Simulation summary

C at the Si site near the interface of nitrided SiO₂ over 4H-SiC(112̄0), distance to interface 1: 3.7 Å, within 4H-SiC, site coordination: 4 C
functional: HSE06
remark: one site in one model; this method missed its lab check; includes rebonding
vertical +1 → 0 trap level referenced to the VBM of 4H-SiC: 1.38 eV
reorganisation energy released in charge state 0 after vertical charge transition from +1: 1.27 eV
offset ΔQ of the potential energy minima in the configuration coordinate diagram, +1/0: 4.5 amu^½ Å